Simulation summary

Calculations on the reaction O-H* + Si(nPr)(OMe)3 → O-Si(nPr)(OMe)2* + MeOH (Si(nPr)(OMe)3 = trimethoxy(propyl)silane) on methylated amorphous SiO₂ with 2.8 Si-CH₃/nm² and 1.4 OH/nm² (model of SiOCH) (1.45 nm² periodic slab, gas held at 10 Pa) with transition-state theory on optB88-vdW//r²SCAN+rVV10 (remark: r2SCAN+rVV10 missed its lab check on sticking probabilities; one patch of a glass that a learned potential made; the saddle covers only part of the step; the slab may have a lower form) yield a log10 of the net turnover frequency in s⁻¹ at 150 °C, neglecting competing reactions of -5.0, a log10 of the net turnover frequency in s⁻¹ at 250 °C, neglecting competing reactions of -5.0, a log10 of the net turnover frequency in s⁻¹ at 350 °C, neglecting competing reactions of -5.0 and a log10 of the net turnover frequency in s⁻¹ at 450 °C, neglecting competing reactions of -4.9. With transition-state theory on r²SCAN+rVV10, we obtain for the reaction Ru(tmm)(CO)2* + H2 → Ru(tmm)(CO)2(H2) (which leaves the surface) on amorphous Si3N4 with 4.3 NH2 and 4.3 NH per nm², carrying the product of Ru(tmm)(CO)3 → Ru(tmm)(CO)2* + CO (1.16 nm² periodic slab, gas held at 10 Pa) (remark: not checked against measurements; a higher saddle may lie on the way; its edge-sharing tetrahedra may be unusually reactive; one patch of a glass that a learned potential made; the slab has a lower form) a log10 of the net turnover frequency in s⁻¹ at 150 °C, neglecting competing reactions of -6.6, a log10 of the net turnover frequency in s⁻¹ at 250 °C, neglecting competing reactions of -4.5, a log10 of the net turnover frequency in s⁻¹ at 350 °C, neglecting competing reactions of -3.0 and a log10 of the net turnover frequency in s⁻¹ at 450 °C, neglecting competing reactions of -1.9.